HSE06 predicts that CuInSiSe4 in I-4 has a calculated band gap of 2.1 eV.
an optimally tuned hybrid with spin-orbit coupling gives Cu3PSe3S in Cm a calculated band gap of 1.1 eV.